Compound  Symmetry  System  Functional  Remark  E_f [eV]
C-type Lu₂O₃  -  neutral Va_Lu (site 2 of 2), supercell of 40 atoms, under oxygen-rich conditions  DFT (LDA)  doubtful: it includes the strain energy of another functional's geometry  4.35
PtNi3Si4  Amm2  neutral Si vacancy (6-fold site), 32-atom cell, from the pure elements  DFT (r2SCAN)  doubtful: it includes the strain energy of another functional's geometry  1.00
MnP-type PdGe  -  neutral Va_Ge, supercell of 32 atoms, under germanium-rich conditions  MACE-MPA-0 (machine-learned potential)  -  1.27
orthorhombic MgZn₂Te₃  Imm2, orthorhombic  neutral Va_Te (next to 2 Mg and 2 Zn), 30-atom supercell, referenced to the pure elements  DFT (LDA)  doubtful: it includes the strain energy of another functional's geometry  3.46
rhombohedral TaNb₂VC₃  R3m, rhombohedral  neutral Va_Ta, 28-atom supercell, referenced to the pure elements  PET-MAD-S 1.6 (machine-learned potential)  -  5.04
Hg2ZnSTe2  Imm2  neutral Te-on-S antisite, 30-atom cell, from the pure elements  DFT-PBEsol  -  0.21
orthorhombic In₂CdSnO₄  Pmm2, orthorhombic  neutral Sn_Cd, 32-atom supercell, referenced to the pure elements  PET-OMAD-S (machine-learned potential)  -  -0.03
RuCoAl2  P4/mmm  neutral Ru vacancy, 32-atom cell, from the pure elements  DFT-PBEsol  -  1.71
monoclinic SiGe  C2/m, monoclinic  neutral Si_Ge, biaxial ε∥ = -1% in (11-20) ({110} in cubic indices), 36 atoms/cell, Si-rich chemical potentials  DFT-PBEsol  doubtful  0.01
LaYAl2O6  R32  neutral Al vacancy, 40-atom cell, from the pure elements  DFT-PBE  -  11.60
orthorhombic W₃MoS₈  Pmm2, orthorhombic  neutral S_W (site 2 of 3), 24-atom supercell, referenced to the pure elements  PBE+D3(BJ)  -  5.72
tetragonal W₃Mo₂  I4/mmm, tetragonal  neutral Va_W (next to 4 Mo and 4 W), supercell of 25 atoms, under tungsten-rich conditions  DFT-PBEsol  -  3.23
trigonal Ga₄TeSe₂S  P3m1, trigonal  neutral Va_Ga (site 4 of 4), 32-atom supercell, referenced to the pure elements  SevenNet-l3i5+D3(BJ) (machine-learned potential)  -  2.20
rhombohedral Li₈PbO₆  R-3, rhombohedral  neutral Va_O, 30-atom supercell, referenced to the pure elements  DFT (LDA)  doubtful: it includes the strain energy of another functional's geometry  3.76
monoclinic Mn₂V₂O₇  C2/m, monoclinic  neutral Va_Mn, 33-atom supercell, referenced to the pure elements  DFT-PBEsol  -  1.59
BSb  -  neutral Va_Sb in a sheet, supercell of 32 atoms, under boron-rich conditions  DFT (r2SCAN)  doubtful: it includes the strain energy of another functional's geometry  2.49